- PdKCsGe2 in P-6m2, no. 187, (10-10)-plane biaxial strain: -1%: SOGGA (remark: without LO-TO splitting) highest Γ-point phonon frequency 411 cm^-1
- AuO in P42/mmc: DFT-HSE06 (remark: without LO-TO splitting) highest Γ-point phonon frequency 419 cm^-1
- HfZr4 in Immm, -2% biaxial strain in the (010) plane: DFT-PBEsol (remark: without LO-TO splitting) highest Γ-point phonon frequency 173 cm^-1
- Ru2LaGeP in I4mm, no. 107, (001)-plane biaxial strain: -1%: DFT-HSE06 (remark: without LO-TO splitting) highest Γ-point phonon frequency 377 cm^-1
- Ni2CuGa in P4/mmm, +4.5% shear strain between [110] and [001]: PET-OMat-S (machine-learned potential) (remark: without LO-TO splitting) highest Γ-point phonon frequency 278 cm^-1
- ZrLaSi in P4/nmm, no. 129: DFT-PBEsol (remark: without LO-TO splitting) highest Γ-point phonon frequency 269 cm^-1
- ZnBeS2 in Pmc2_1, no. 26: DFT-r2SCAN (remark: without LO-TO splitting) highest Γ-point phonon frequency 575 cm^-1
- K2PbSnCl6 in R3: MACE-MPA-0 (machine-learned potential) (remark: without LO-TO splitting) highest Γ-point phonon frequency 237 cm^-1
- WCaF6 in P312, no. 149, at the lattice parameters of SrWF6: DFT-PBEsol (remark: without LO-TO splitting) highest Γ-point phonon frequency 597 cm^-1
- SnScTe in P4/nmm, no. 129, P = 4 GPa: DFT (LDA) (remark: without LO-TO splitting) highest Γ-point phonon frequency 225 cm^-1
- HfNbC2 in R3m: DFT-r2SCAN (remark: without LO-TO splitting) highest Γ-point phonon frequency 690 cm^-1
- HZO (HfZrO4) in Cmmm, no. 65, (100)-plane biaxial strain: +1%: DFT-r2SCAN (remark: without LO-TO splitting) highest Γ-point phonon frequency 781 cm^-1
- silver aluminum telluride (AgAlTe2) in I-42d, no. 122, (110)-plane biaxial strain: +1.6%, cell clamped out of plane: DFT-r2SCAN (remark: without LO-TO splitting) highest Γ-point phonon frequency 303 cm^-1
- rutile titanium dioxide, P = 2.5 GPa: DFT-r2SCAN (remark: without LO-TO splitting) highest Γ-point phonon frequency 825 cm^-1; vs experiment: TiO2 (rutile, P42/mnm) at ambient pressure: highest zone-centre phonon = 826 cm⁻¹ (Raman-active B2g mode)
- Ga2Ca2S5 in P-3m1, no. 164: r2SCAN+D3(BJ) (remark: without LO-TO splitting) highest Γ-point phonon frequency 478 cm^-1
- Ag3Mg5 in Cmmm, no. 65: DFT-PBEsol (remark: without LO-TO splitting) highest Γ-point phonon frequency 325 cm^-1
- BiScLu2O6 in R3, no. 146: DFT-r2SCAN (remark: without LO-TO splitting) highest Γ-point phonon frequency 610 cm^-1
- HgPt3O6 in Cmmm, no. 65: PET-OMat-S+D3(BJ) (machine-learned potential) (remark: without LO-TO splitting) highest Γ-point phonon frequency 659 cm^-1
- SrPbF6 in Fm-3m: DFT-r2SCAN (remark: without LO-TO splitting) highest Γ-point phonon frequency 564 cm^-1
- MgBaO2 in P4/nmm, no. 129: MACE-MPA-0+D3(BJ) (machine-learned potential) (remark: without LO-TO splitting) highest Γ-point phonon frequency 525 cm^-1
- CuCo2Ti3 in P-3m1, no. 164: EAM (force field) (remark: without LO-TO splitting) highest Γ-point phonon frequency 270 cm^-1
- tetragonal germanium dioxide: DFT-PBEsol (remark: without LO-TO splitting) highest Γ-point phonon frequency 817 cm^-1; vs experiment: highest zone-centre phonon = 870 cm⁻¹ (rutile, single crystal, B2g, Raman)
- YSc4N5 in I4/m, no. 87: PET-OMAD-S (machine-learned potential) (remark: without LO-TO splitting) highest Γ-point phonon frequency 577 cm^-1
- Co2ZrLaSi2 in P-3m1, no. 164: DFT-r2SCAN (remark: without LO-TO splitting) highest Γ-point phonon frequency 315 cm^-1
- RbAuF6 in R-3: DFT-PBEsol (remark: without LO-TO splitting) highest Γ-point phonon frequency 614 cm^-1
- Mn3FeB2 in Fmm2, no. 42, (001)-plane biaxial strain: +1%: PET-OMat-S (machine-learned potential) (remark: without LO-TO splitting) highest Γ-point phonon frequency 591 cm^-1
- SnZnTi2 in I-4m2, no. 119: DFT-HSE06 (remark: without LO-TO splitting) highest Γ-point phonon frequency 281 cm^-1
- Hg3ZnMg2Se3Te3 in Cm, no. 8: DFT-PBEsol (remark: without LO-TO splitting) highest Γ-point phonon frequency 238 cm^-1
- C3GeSi6 in R3m, no. 160: DFT-PBEsol (remark: without LO-TO splitting) highest Γ-point phonon frequency 769 cm^-1
- ZnPbS2 in Pmn2_1, no. 31: PET-OMAD-S (machine-learned potential) (remark: without LO-TO splitting) highest Γ-point phonon frequency 335 cm^-1
- ScSb2 in I4/mcm, no. 140: HSEsol (remark: without LO-TO splitting) highest Γ-point phonon frequency 271 cm^-1
- Co2MoTa3 in Fmm2, no. 42: DFT-HSE06 (remark: without LO-TO splitting) highest Γ-point phonon frequency 356 cm^-1